First-principles data

* In5N2P2As in R3m, +0.8% biaxial strain in the (0001) plane: rev-vdW-DF2 calculated electronic band gap 0.00 eV
* KAuS2 in P4/mbm: LDA direction-averaged hole mass m$_h$ (harmonic mean) 2.241 mₑ
* Be$_4$S$_3$O in Amm2, No. 38: PBEsol (remark: doubtful: the cell and its end members may not have kept one structure) E$_{mix}$ (ref. BeO and BeS, both P42/mnm) 178.9 meV atom⁻¹
* Ga$_5$PAs$_3$Sb in R3m, No. 160: r2SCAN (remark: doubtful: two programs disagree under PBEsol) κ$_L$,c(300 K) 15.69 W/mK
* CuLi$_2$RbS$_2$ in I4/mmm, No. 139: WC calculated electronic band gap 2.49 eV
* AlBiF$_6$ in R$\bar{3}$, No. 148, under 8 GPa: HSE06 calculated min. direct gap 6.987 eV
* GaRuGe in F$\bar{4}$3m, No. 216: r2SCAN+rVV10 formation energy from the elements -0.06 eV/atom
* In$_3$ScS$_6$ in R3, No. 146: r2SCAN+D3(BJ) (remark: doubtful: it includes the strain energy of another functional's geometry) formation energy from the elements -1.19 eV/atom